formula	space group	case	functional	maximum dynamically screened moment of a d shell in the paramagnetic state [μB]	maximum equal-time d-shell moment [μB]	effective mass enhancement
AlCo$_{2}$Cu$_{2}$ (001)	I4/mmm	14.2 Å film	PBEsol+DMFT	0.600	1.449	1.901